Calculated properties

Ga₄TeSeS₂, Se-site Sb in a sheet, 1 out of 4 / HSEsol (remark: doubtful) / electron affinity (EA) 5.18 eV
orthorhombic SnGe₂ (#74), (110)-oriented surface, slab thickness 8.0 Å, H-passivated / r2SCAN+rVV10 / electron affinity (EA) 3.34 eV